Compound, Space group, System, Theory, Remark, Result, experimental value
(001)-oriented pseudobrookite-type magnesium dititanate surface, -, 5.0 Å thick film, DFT (PBE), -, E_vac − E_CBM 3.18 eV, -
SiGeN2O, P21, -, SevenNet-l3i5 (machine-learned potential), -, ΔE_f -1.11 eV per atom, -
(11-20)-oriented AlYO3 surface, P3m1, 9.9 Å thick film, HSE06@PBE, -, calculated band gap 4.39 eV, -
(110)-oriented rock-salt zirconium nitride surface, Fm-3m, 9.6 Å thick film, DFT (PBE), doubtful: it includes the strain energy of another functional's geometry, surface energy per unit area 2.53 J m⁻², -
(11-20)-oriented CaFCl surface, P63/mmc, 3.9 Å thick film, DFT (r2SCAN), -, E_vac − E_CBM 2.22 eV, -
ordered W0.5Mo0.5Te2, Pm, -, PBE+D3(BJ), -, average DOS within approximately ±0.4 eV of the Fermi level 0.324 states/eV per atom, -
hcp Ru, P63/mmc, "(0001) surface, 8.6 Å film", RPBE, -, surface energy per unit area 2.43 J m⁻², -
Ga2NP, R3m, "(11-20) surface, 5.3 Å film", DFT-LDA, -, E_vac − E_CBM 4.82 eV, -
HfMoN2, P-6m2, "(11-20) surface, 7.2 Å film", AM05, -, calculated band gap 0.00 eV, -
BaSnS2, P21/c, -, PET-OMAD-S (machine-learned potential), -, ΔE_f -1.33 eV per atom, -
chalcopyrite cadmium tin arsenide, -, -, DFT (r2SCAN), -, cell volume per atom 28.4 Å³ per atom, -
TaMoN2, -, "(10-10) film, thickness of about 7 Å, with substitution of the outermost N by As", DFT (PBEsol), -, average DOS within approximately ±0.2 eV of the Fermi level 0.578 states/eV per atom, -
Zn6STe5, P-4m2, -, DFT (r2SCAN), -, a 4.247 Å; lattice constant c 17.89 Å, -
K (potassium), Im-3m, "(111) slab, 21.2 Å thick film", DFT (r2SCAN), "doubtful: the k-mesh, or the interpolation on it, may be too coarse", average DOS within approximately ±0.2 eV of the Fermi level 0.828 states/eV per atom, -
HfNbB4, Immm, -, DFT (PBEsol), -, avg. distance from Nb to its 12 NNs 2.460 Å, -
AuCuSb2, -, "(10-10) film, thickness of about 11 Å, with substitution of the outermost Sb by Pb", DFT (PBE), -, average DOS within approximately ±0.2 eV of the Fermi level 0.309 states/eV per atom, -
TaNbP2, P1, -, hybrid DFT (HSE06), -, calculated E_LUMO − E_HOMO 0.030 eV, -
Sb2SSeTe, R3m, "sheet, 1 layer", PBE+D3(BJ), doubtful, E_vac − E_CBM 4.87 eV, -
ordered Al0.25Ga0.75Sb, P-43m, "neutral lithium interstitial, 32 atoms per supercell", DFT (PBE), -, maximum change in position of a host atom 0.092 Å, -
α-B, R-3m, "(0001) surface, 12.5 Å film", DFT (PBE), doubtful: it includes the strain energy of another functional's geometry, surface energy per unit area 3.50 J m⁻², -
rhombohedral graphite (carbon), -, "sheet, layer number N = 1", DFT-LDA, doubtful, E_vac − E_F 4.49 eV, "C (graphene): work function 4.5 eV (monolayer, undoped)"
(100)-oriented Rb2SnO2 surface, P212121, 11.8 Å thick film, DFT (PBE), -, mean nearest-neighbor separation 2.375 Å; slab thickness between the outermost nuclei 9.392 Å; minimum nearest-neighbour distance 2.021 Å, -
RuIr, -, "(0001) film, ~9 Å thick ({0001} of the parent hexagonal lattice)", DFT (PBEsol), -, a 2.710 Å; mean nearest-neighbor separation 2.615 Å; thickness excluding van der Waals radii 6.312 Å, -
ordered WS1.5Se0.5, Cm, -, PBE+D3(BJ), -, ΔE_f -0.85 eV per atom, -